{"formula": "hydroxylated β-Ga2O3(010), with 5.8 terminal OH and 5.8 bridging OH per nm²", "case": "reaction O-GaEt2* + OH → O-GaEt(OH)* + Et (ligand's substitution by a radical; following O-H* + GaEt3 → O-GaEt2* + C2H6; the grafted Ga is bonded to one O and one OH of the surface), 1.37 nm² cell", "xc": "ωB97M-V//r2SCAN+rVV10", "remark": "not checked against measurements; no saddle was found; the path ends above the lowest product, and the step's own rise may be far lower", "overall reaction barrier, maximum energy rise from any state to a subsequent state, including product desorption [eV]": 0.36}
{"formula": "tetragonal Os₂Al₃", "sg": "I4/mmm, no. 139", "case": "self-supporting film (orientation (001), thickness 2.12 nm), 15 atomic layers thick, Al surface and Os subsurface layers on each side, 1.26 Å apart before relaxation", "xc": "PBEsol on rescaled r2SCAN geometries", "remark": "this method missed its lab check on elements' work functions", "workfunction ϕ [eV]": 3.29}
{"formula": "CoCp(CO)2 adsorbed on hydroxylated monoclinic HfO2(001), with 7.6 bridging OH per nm²", "case": "coverage 0.95 × 10¹⁴ cm⁻², molecular state", "xc": "r2SCAN+rVV10", "shortest O(adsorbate)-Hf(surface) bond length [angstrom]": 2.57, "largest Co-C bond length change, adsorbed minus free molecule [angstrom]": 0.019}
{"formula": "interstitial O in non-crystalline In-Ga oxide of metal ratio In:Ga = 2:1", "case": "site-averaged", "xc": "HISS", "remark": "a learned potential made the glass; not checked against measurements; it may sooner change its charge at some sites; a lower hop is often missed", "lowest single-hop barrier (charge -2, the spare oxide ion moves on) [eV]": 0.94}
{"formula": "reaction AlH3(N(CH3)3)* → AlH2(N(CH3)3)* + H* on Al-terminated RuAl(100) precovered with 7.4 CO per nm²", "case": "lateral cell area: 1.07 nm²", "xc": "harmonic transition-state theory on optB88-vdW//rev-vdW-DF2", "remark": "the same calculation in rev-vdW-DF2 missed its lab check on clean surfaces' barriers; may be too fast, as any rise to the separated fragments isn't counted", "log10 k_fwd (s⁻¹) at 200 °C": 1.6, "log10 k_fwd (s⁻¹) at 300 °C": 3.7, "log10 k_fwd (s⁻¹) at 400 °C": 5.2, "log10 of the reactive sticking coefficient at 300 °C, neglecting site blocking by the layer": 0.0}
{"formula": "Co(0001) (clean surface)", "case": "C atom (bonded to O, and to 3 Co of the surface) of intact adsorbed CO, θ = 1.19 nm⁻²", "xc": "r2SCAN ΔSCF on r2SCAN+rVV10 geometries", "C 1s BE (vs. E_F, one-point calibration to experiment) [eV]": 285.22}
{"formula": "diamond cubic Si", "sg": "Fd-3m", "case": "As on Si's site next to interstitial N, net spin 0 μB at charge +2 and 1 μB at charge +1", "xc": "r2SCAN", "remark": "one charge is never the lowest (negative U); the pair isn't bound at some charges; one charge would lose its carrier to a band; such energies were too low in their lab check", "vertical optical emission energy, conduction band to defect, charge +2 before capture [eV]": 0.71, "vertical optical transition energy for hole ionization at q = +2 [eV]": 0.06}
{"formula": "B at the coincidence interface of Ru(0001) with Ti(0001)", "case": "one solute atom per 1.01 nm², matched at 16:13 surface cells, rotated by 13.9°, Ti strained by 2.2% and 2.2%", "xc": "r2SCAN", "remark": "not checked against measurements; an idealized interface, with no sites tried inside the Ti; the conductor would break within itself first", "free-surface segregation energy from an interstitial site in bulk Ru (negative if bound) (solute on the Ti fracture surface) [eV]": -1.41}
{"formula": "H diffusion along the coincidence interface of Cu(111) with N-terminated wurtzite AlN(000-1)", "case": "13:9 surface unit cells, twist angle 13.9°, in-plane strain in AlN of -2.2% and -2.2%", "xc": "RPBE", "remark": "the same calculation in r2SCAN missed its lab check; an idealized interface; some host atoms leave their sites in the lowest form; the cell's two interfaces act on each other across the thin layer", "interstitial H energy relative to the most stable H site there [eV]": 0.20}
{"formula": "hafnium zirconate", "sg": "Pc, no. 7", "case": "Y incorporated on the Hf sublattice next to La incorporated on the Hf sublattice, ordered alloy, ground-state structure in each charge state", "xc": "HSE06", "remark": "the pair may not be bound; not checked against measurements", "algebraically smallest eigenvalue of P_ij, the elastic dipole tensor, in the -2 charge state with E_F at the valence-band edge (positive if the crystal expands) [eV]": 22.1, "P_2 (principal elastic dipole components ordered P_1 ≤ P_2 ≤ P_3, positive = expansive), q = -2, E_F = E_VBM [eV]": 34.1, "largest principal value of the elastic dipole tensor in charge state -2 with the Fermi level at the VBM (positive for lattice expansion) [eV]": 36.9}
{"formula": "Ge(100)-2×1 with the dangling bond of every dimer atom saturated by one H", "case": "etch step (*Ge)2(*GeH)Ge• + F2(g) → (*Ge)2(*GeH)GeF + F(g) (the dangling bond taking F from F2), 1.28 nm² slab model", "xc": "rev-vdW-DF2//r2SCAN+rVV10", "remark": "not checked against measurements; other bonds change too", "overall reaction energy (isolated reactants to isolated products) [eV]": -2.69, "reaction energy from separated reactants to adsorbed products [eV]": -6.22, "energy required to desorb the volatile reaction product [eV]": 3.54}
{"formula": "gaseous AlCl3(NHMe2)", "case": "name: trichloro(dimethylamine)aluminium", "xc": "G0W0@ωB97X-D3(BJ)//ωB97X-D3(BJ)", "E_B of occupied level 1 (numbered from the HOMO, degenerate levels grouped) [eV]": 11.1}
{"formula": "bare Ir(111)", "case": "C atom (bonded to 2 H, N and C; C-N 1.47 Å, C-C 1.52 Å; one of 3 alike) of intact adsorbed Zr(NEtMe)4, coverage 0.63 per nm²", "xc": "PBEsol ΔSCF on r2SCAN+rVV10 geometries", "remark": "its lab check passed, but had no case like this", "C 1s BE (vs. E_F, one-point calibration to experiment) [eV]": 284.66}
{"formula": "amorphous InZnO_x (In/Zn = 1/1)", "case": "O atom (bonded to 3 In; 3.22 Å from the defect) at an O vacancy holding one H (charge +1; as H on metal; the missing O was bonded to 3 In and 1 Zn; nearest metals Zn at 1.8 Å, In at 2.2 Å, In at 2.3 Å, In at 2.8 Å and In at 2.9 Å)", "xc": "r2SCAN", "remark": "not checked against measurements; a learned potential made the glass; without the cell's charged background, about 0.2 eV higher per unit of positive charge; with the core hole its sign may differ", "initial-state chemical shift of the O 1s binding energy from its mean in the defect-free film [eV]": -0.17, "initial-state oxygen 1s core-electron binding energy minus that of the same atom without the defect [eV]": 0.07}
{"formula": "zincblende zinc monosulfide", "sg": "F4̄3m, no. 216", "case": "Si incorporated on the S sublattice, optimal growth conditions for doping, Si at 0 eV and S at -1.97 eV on a chemical-potential scale where the pure elements are 0", "xc": "r2SCAN with HSE06 band edges + a polaron self-interaction correction", "remark": "not checked against measurements", "formation energy in the -1 charge state with the Fermi level at the valence band maximum [eV]": 4.69}
{"formula": "diffusion of the pair of substitutional Ni and a vacancy on Ti sites along the (131) twin boundary in C54 TiSi2", "case": "a < b < c", "xc": "r2SCAN", "remark": "not checked against measurements; a path might leave an antisite behind; a lower path may exist", "barrier height for diffusive migration along [101̄] [eV]": 3.60, "in-plane migration barrier perpendicular to [101̄] [eV]": 4.13, "minimum migration barrier over directions, relative to the bulk value [eV]": -0.42, "migration barrier in the easiest direction minus the bulk's, plus the segregation energy [eV]": -1.94}
{"formula": "interstitial Ir in Si-rich a-SiN:H (13 at.% H)", "case": "averaged over the lowest-energy site in each cell", "xc": "HSE06 on r2SCAN geometries", "remark": "not checked against measurements; the glass is a bond-switching model; a charge between them is left out, as it didn't stay on the guest", "charge-state transition level (3+/+) referenced to the VBM [eV]": 0.24}
{"formula": "cubic elemental tantalum", "sg": "Im3̄m, no. 229", "case": "Rh hopping between interstitial positions", "xc": "optB86b-vdW on r2SCAN geometries", "remark": "not checked against measurements; activation energies built on it missed their lab check", "energy barrier for migration parallel to [010] [eV]": 0.07, "E_m (3D) [eV]": 0.07}
{"formula": "Mo", "sg": "Im-3m", "case": "cleavage through a sheet of Ir on Mo sites in the (100) plane, 2.52 Ir per nm² or 1 per 4 primitive cells of the plane, neutral cell, cut between atomic planes 1.58 Å apart", "xc": "PBEsol on rescaled r2SCAN geometries", "remark": "not checked against measurements; may be of another magnetic state", "rigid ΔW_sep per Ir atom (doped minus pure crystal) [eV]": -1.38, "peak cohesive stress in unrelaxed cleavage, approximated by the stress at r2SCAN's peak-stress opening [GPa]": 39.7, "relative change in cohesive strength vs. the pure crystal (estimated at the r2SCAN peak-stress separation) [%]": -6.0}
{"formula": "wurtzite gallium mononitride", "sg": "P6₃mc, no. 186", "case": "Os incorporated on the Ga sublattice, charge +3, spin 1, about C3v symmetry, nucleus: Ga with 4 N at 1.91 to 2.07 Å, 3.27 Å from the atom with the most spin, mean of 6 alike", "xc": "r2SCAN on HSE06 geometries", "⁶⁹Ga nuclear quadrupole coupling eQV_zz/h [MHz]": 41.2, "atomic spin population (Voronoi partitioning) [electrons]": 0.014}
{"formula": "Si-C bond-breaking step in the wet etch of Si(OH)F₂-CH₃ (low-k organosilicate glass cluster model) by aqueous F⁻ with NH₄⁺", "case": "3 extra explicit H2O, [preassociated etchant] = 1 M, associative mechanism", "xc": "ωB97M-V/SMD//B3LYP-D4", "remark": "this method missed its lab check", "free energy of adduct intermediate IM3 with respect to the isolated reactants at 25 °C [kJ/mol]": 52.5, "Gibbs energy of the fourth transition state relative to the separated reactants (Si-C breaks and H transfer, 25 °C) [kJ/mol]": 149.9, "Gibbs free energy of the product complex relative to the separated reactants at 25 °C [kJ/mol]": -94.7}
{"formula": "a-In–Ga–Zn–O with cation ratio In:Ga:Zn = 2:1:3", "case": "O atom (bonded to 2 In and 2 Zn; 3.74 Å from the defect) at interstitial H (charge -1; as a hydroxyl; nearest metals Zn at 2.4 Å, Ga at 2.5 Å, Ga at 2.5 Å, Ga at 2.6 Å and Zn at 3.3 Å)", "xc": "LAK on r2SCAN geometries", "remark": "such values missed their lab check; a learned potential made the glass; metals trap two of the electrons, and in HSE06 such forms are almost never as stable as charge +1; includes a lasting rearrangement of the glass", "¹⁷O quadrupolar coupling constant C_Q [MHz]": -3.29}
{"formula": "the reaction Si2H6* → 2 SiH3* on Co/Si-terminated CoSi(100) precovered with 1.9 (Cp) per nm²", "case": "1.56 nm² cell", "xc": "harmonic transition-state theory on rev-vdW-DF2", "remark": "this method missed its lab check on clean surfaces' barriers", "300 °C reverse rate constant per site at unit coverages, log10(k/s⁻¹)": 5.0, "log10 of the reactive sticking coefficient at 300 °C, neglecting site blocking by the layer": 0.0}
{"formula": "amorphous GaZnO_x (Ga/Zn = 1/2)", "case": "O atom (bonded to 4 Zn; 3.76 Å from the defect) at an O vacancy holding one H (charge +1; as H on metal; the missing O was bonded to 1 Ga and 2 Zn; nearest metals Ga at 1.8 Å, Zn at 1.9 Å, Zn at 2.4 Å, Zn at 3.3 Å and Zn at 3.4 Å)", "xc": "r2SCAN", "remark": "not checked against measurements; a learned potential made the glass; without the cell's charged background, about 0.2 eV higher per unit of positive charge; with the core hole its sign may differ", "initial-state chemical shift of the O 1s binding energy from its mean in the defect-free film [eV]": -0.35, "initial-state oxygen 1s core-electron binding energy minus that of the same atom without the defect [eV]": 0.07}
{"formula": "a regular Si atom (as a self-trapping site) near the interface of HfO2/SiO2 on Si(110)", "case": "1.6 Å into the amorphous SiO2 from interface 3, the second interface of SiO2 with HfO2, at a site bonded to 4 O", "xc": "HSE06", "remark": "one site in one model", "net spin moment of the cell at charge 0 [μB]": 0.00}
{"formula": "substitutional Si on the C site near the interface of nitrided SiO₂ on 4H-SiC(112̄0)", "case": "6.8 Å into the 4H-SiC from interface 2, at a site bonded to 4 Si, Fermi level at the VBM of 4H-SiC, against Si and graphite", "xc": "r2SCAN", "remark": "one site in one model; not checked against measurements", "defect formation energy in charge state +2 [eV]": 4.58, "defect formation energy in charge state +1 [eV]": 4.27, "defect formation energy in charge state 0 [eV]": 4.34}
{"formula": "unpassivated θ-TaN(0001), Ta-terminated", "case": "ordered monolayer of the carboxylic acid C9H18O2 (R-COOH → RCOO* + ½ H2, R = octyl), 2-molecule cell, 5.38 molecules/nm²", "xc": "r2SCAN+rVV10 on rev-vdW-DF2 geometries", "remark": "this kind of calculation missed its lab check; such changes were mostly too negative; a carboxylate has bent over, and binds through its carbon too", "work function change upon coating [eV]": -1.84}
{"formula": "zinc-blende GaAs", "sg": "F-43m", "case": "As on Ga's site next to Be on Ga's site, in its lowest form at each charge", "xc": "r2SCAN", "algebraically smallest eigenvalue of P_ij, the elastic dipole tensor, in the +1 charge state with E_F at the valence-band edge (positive if the crystal expands) [eV]": -3.5, "P_2 (principal elastic dipole components ordered P_1 ≤ P_2 ≤ P_3, positive = expansive), q = +1, E_F = E_VBM [eV]": -3.4, "largest principal value of the elastic dipole tensor in charge state +1 with the Fermi level at the VBM (positive for lattice expansion) [eV]": -3.0}
{"formula": "bare, unpassivated amorphous Al₂O₃", "case": "C atom (bonded to 3 H and Si; one of 3 alike) of intact adsorbed SiMe3Cl, θ = 0.90 nm⁻²", "xc": "HSE06 ΔSCF on r2SCAN+rVV10 geometries", "remark": "its lab check passed, but had no case like this; one small patch, and a learned potential made the glass; at best metastable, as a reacted form is lower", "C 1s binding energy (referenced to the vacuum level of the adsorbate-free surface, calibrated to one measured line) [eV]": 290.38}
{"formula": "hydroxylated rutile SnO2(110), with 4.7 terminal OH and 4.7 bridging OH per nm²", "case": "etch step *Sn + *OH + HF(g) → *Sn-F + H2O(g) (HF turning OH into H2O), 1.29 nm² slab model", "xc": "HSE06-D3(BJ)//r2SCAN+rVV10", "remark": "sensitive to the slab's thickness", "calculated initial thin-slab band gap including surface states [eV]": 3.36, "E_HOMO (slab, before reaction, vs. vacuum) [eV]": -8.41, "slab conduction band minimum (CBM) including surface states, relative to vacuum, before reaction [eV]": -5.05, "calculated thin-slab band gap including surface states after the reaction step and removal of any gaseous product [eV]": 3.33, "E_HOMO of the reacted slab (E_vac = 0, any gas product removed) [eV]": -8.58, "lowest unoccupied energy level of the slab relative to vacuum after the reaction step and removal of any gaseous product [eV]": -5.24}
{"formula": "cubic metallic silver", "sg": "Fm3̄m, no. 225", "case": "N interstitial, in equilibrium with N₂ at 1 bar, compound phases excluded", "xc": "r2SCAN", "remark": "this method missed its lab check on heats of solution", "log10 of the nitrogen solubility (atoms per host atom) at 100 °C": -47.0, "log10 of the nitrogen solubility (atoms per host atom) at 400 °C": -27.9, "log10 of the nitrogen solubility (atoms per host atom) at 800 °C": -18.9}
{"formula": "a-HfSiO₄", "case": "reaction Si-O + NH3 → Si-NH2 + H-O of one molecule with one Si-O bond, minimum from a search over such bonds", "xc": "r2SCAN on r2SCAN+rVV10 geometries", "remark": "the same calculation in r2SCAN+rVV10 missed its lab check on reaction energies; a learned potential made the glass; the search is unsure in glasses with a metal", "energy of reaction from the separated gas molecule and glass, negative when energetically favored [eV]": -0.35}